* Be2 Li3 Na1 S4 in Cm: r2SCAN mean Na–neighbor distance (10 nearest neighbors) 2.896 angstrom, mean Li–neighbor distance (10 nearest neighbors) 2.861 angstrom